First-principles data

Task: estimate the GGA-PBEsol result for a neutral Sc vacancy in CaSc2SiN4 (space group Cmcm) (48-atom cell, from the pure elements) (remark: doubtful).
Answer: energy of formation 9.9 eV

Task: estimate the DFT-LDA result for a neutral Te-site vacancy (site 1 of 6) in CdHgZnTe<sub>3</sub> (space group P3m1) (36-atom supercell, elemental reference states) (remark: doubtful: it includes the strain energy of another functional's geometry).
Answer: energy of formation 2.2 eV

Q: What does PET-OMat-S (machine-learned potential) give for a neutral Pd vacancy in Pd2AuSn (space group P4/mmm) (32-atom cell, from the pure elements)?
A: The energy of formation is 0.8 eV.

Q: What does GGA-PBEsol give for neutral Cu on the Se site (next to 1 Cu and 3 Ti) in CuTi<sub>4</sub>InSe<sub>8</sub> (space group I-4m2) (28-atom supercell, elemental reference states)?
A: The energy of formation is 4.0 eV.

Q: What does r2SCAN meta-GGA give for a neutral Al-site vacancy (site 1 of 4) in WMoCuAl<sub>9</sub> (space group P312) (36-atom supercell, elemental reference states)?
A: The energy of formation is 2.0 eV.

Task: estimate the HSE06 hybrid DFT result for a neutral Cd-site vacancy (site 1 of 2) in ordered Mg<sub>0.5</sub>Cd<sub>0.5</sub>S (space group R3m) (32-atom supercell, elemental reference states) (remark: doubtful: it includes the strain energy of another functional's geometry).
Answer: energy of formation 4.9 eV

Task: estimate the HSE06 hybrid DFT result for neutral bromine on the arsenic site in Zn3AsBr2I (space group Pm) (28-atom supercell, referenced to the pure elements) (remark: doubtful: it includes the strain energy of another functional's geometry).
Answer: energy of formation 1.4 eV

Task: estimate the HSE06 hybrid DFT result for a neutral Pd-site vacancy (8-fold site) in LaPd<sub>4</sub>Zn (space group Cmmm) (36-atom supercell, elemental reference states) (remark: doubtful: it includes the strain energy of another functional's geometry).
Answer: energy of formation 1.8 eV

Q: What does DFT-LDA give for a neutral Sb-site vacancy (site 2 of 4) in In<sub>4</sub>GaAsSb<sub>4</sub> (space group Imm2) (30-atom supercell, elemental reference states) (remark: doubtful: it includes the strain energy of another functional's geometry)?
A: The energy of formation is 2.7 eV.

Task: estimate the r2SCAN+rVV10 result for neutral Se on the Sn site in Ag<sub>3</sub>SnSe<sub>3</sub> (space group R-3) (28-atom supercell, elemental reference states) (remark: doubtful: it includes the strain energy of another functional's geometry).
Answer: energy of formation 2.1 eV

Q: What does MACE-MPA-0 (machine-learned potential) give for neutral In on the Zn site in Ag<sub>3</sub>Zn<sub>3</sub>In (space group P6<sub>3</sub>/m) (28-atom supercell, elemental reference states)?
A: The energy of formation is 0.3 eV.

Q: What does SOGGA give for a neutral Pt-site vacancy in RuPtNiAl<sub>3</sub> (space group P4mm) (24-atom supercell, elemental reference states) (remark: doubtful: it includes the strain energy of another functional's geometry)?
A: The energy of formation is 2.2 eV.

Q: What does r2SCAN meta-GGA give for neutral interstitial Mg in Mg<sub>3</sub>Y<sub>3</sub>RhPd<sub>2</sub> (space group P31m) (27-atom supercell, elemental reference states)?
A: The energy of formation is 2.7 eV.

Task: estimate the PET-MAD-S 1.6 (machine-learned potential) result for a neutral Zn-site vacancy (next to 1 S) in HgZn<sub>4</sub>STe<sub>4</sub> (space group Cm) (30-atom supercell, elemental reference states).
Answer: energy of formation 2.5 eV

Q: What does PET-OMat-S (machine-learned potential) give for a neutral Fe-site vacancy in FeCo<sub>7</sub> (space group Fm-3m) (Fe-rich case, periodic cell with 32 atoms)?
A: The energy of formation is 2.0 eV.

Task: estimate the PET-OMat-S (machine-learned potential) result for a neutral N-site vacancy (next to 1 Ti and 5 Zr) in ordered Zr<sub>0.75</sub>Ti<sub>0.25</sub>N (space group Cmmm) (32-atom supercell, elemental reference states).
Answer: energy of formation 3.2 eV